Computed values

Task: estimate the ωB97M-V/SMD//B3LYP-D4 with no outer waters result for [Ni(C3H4N2)(OH)(H2O)4]⁺ in aqueous solution (octahedral, triplet, ligand bound by 1 ring N, protonated at ring N; ligand, in any protonation state: pyrazole).
Answer: Wiberg bond order from Ni to the ligand's ring N 0.22, Wiberg bond order from Ni to hydroxide 0.27, lowest Wiberg bond order from Ni to water 0.13 and highest Wiberg bond order from Ni to water 0.14

Task: estimate the ωB97M-V/SMD//B3LYP-D4 with no outer waters result for [Ni(C2H2N3)(H2O)5]⁺ in aqueous solution (octahedral, triplet, ligand bound by 1 ring N; ligand, in any protonation state: 1,2,3-triazole).
Answer: Wiberg bond order from Ni to the ligand's ring N 0.26, lowest Wiberg bond order from Ni to water 0.15 and highest Wiberg bond order from Ni to water 0.16